First-principles data

[mBJ] CsH2SbO4 (space group P2_1, monoclinic), biaxially strained by -0.75% in the (001) plane: calculated smallest direct gap = 4.974 eV